YZr₂Zn₉ (C2/m, no. 12), Na dopant on a Zr site (Na_{Zr}), 1 out of 6 / HSE06 / density of states within about 0.4 eV of the Fermi energy 0.455 states/eV per atom
Ni₄AuGa₃ (P4/mmm, no. 123), neutral Au vacancy defect (Vac_{Au}), 32 atoms per supercell / MS-PBEl / density of states within about 0.4 eV of the Fermi energy 0.507 states/eV per atom
Mg₃IrGa₃Ge₂ (P31m, no. 157), Sn dopant on a Ge site (Sn_{Ge}), 1 out of 6 / GGA-PBEsol / density of states within about 0.4 eV of the Fermi energy 0.301 states/eV per atom
V₃TaNb₂C₆ (P1̄, no. 2), W dopant on a Nb site (W_{Nb}), 1 out of 4 / r²SCAN+SOC / density of states within about 0.4 eV of the Fermi energy 0.421 states/eV per atom
In₃Sn₃Se₈ (R3̄m, no. 166), neutral Sn on the Se site (Sn_{Se}) (next to 2 In and 2 Sn), 28 atoms per supercell / r²SCAN+D3(BJ) / density of states within about 0.4 eV of the Fermi energy 0.171 states/eV per atom
Hf₂VN₃ (P3̄m1, no. 164), neutral N vacancy defect (Va_{N}) (next to 6 Hf), 24 atoms per supercell / MGGAC (remark: doubtful: the run may have ended in a false, metastable or unconverged electronic or spin state) / density of states within about 0.4 eV of the Fermi energy 0.564 states/eV per atom / total spin moment per cell 0.028 μ_B / max. atomic spin moment ms 0.006 μ_B
LaCuZnGa₂ (I4̄m2, no. 119) / optB88-vdW / density of states within about 0.4 eV of the Fermi energy 0.445 states/eV per atom
TiCu₂Ge (P4/mmm, no. 123) / HISS / density of states within about 0.4 eV of the Fermi energy 0.261 states/eV per atom / polycrystalline shear modulus in the Voigt-Reuss-Hill approximation 61.28 GPa / polycrystalline Young's modulus (Hill) 159.5 GPa / stiffness matrix element C11 207.2 GPa / stiffness matrix element C12 156.9 GPa / stiffness matrix element C13 86.74 GPa
CuIn₂Bi₂ (C2/c, no. 15), Ag dopant on an In site (Ag_{In}), 1 out of 12 / GGA-PBEsol / density of states within about 0.4 eV of the Fermi energy 0.406 states/eV per atom
RuIr (Cm, no. 8) / r²SCAN / density of states within about 0.4 eV of the Fermi energy 0.915 states/eV per atom
Y₆SiTe₃S₂ (C2/m, no. 12), neutral S vacancy defect (Vac_{S}), 36 atoms per supercell / HSE12s / density of states within about 0.4 eV of the Fermi energy 0.361 states/eV per atom
Ti₈Si₂C₃N₃ (P3̄m1, no. 164) / GGA-PBEsol / density of states within about 0.4 eV of the Fermi energy 0.310 states/eV per atom
CaLa₂Cu₃ (P4/mmm, no. 123) / rev-vdW-DF2 / density of states within about 0.4 eV of the Fermi energy 0.883 states/eV per atom
AgCu₂TiS₄ (I4̄2m, no. 121), Se dopant on a S site (Se_{S}), 1 out of 16 / LDA / density of states within about 0.4 eV of the Fermi energy 0.625 states/eV per atom
WPt₆In (P4/mmm, no. 123), Ga dopant on an In site (Ga_{In}), 1 out of 4 / HSE06 / density of states within about 0.4 eV of the Fermi energy 0.475 states/eV per atom
Sc₃CuZn₂CdSi₂ (Amm2, no. 38) / r²SCAN / density of states within about 0.4 eV of the Fermi energy 0.306 states/eV per atom / enthalpy of mixing ΔH_mix from the P6̄2m end members Sc₃CuZn₃Si₂ and Sc₃CuCd₃Si₂ 5.468 meV/atom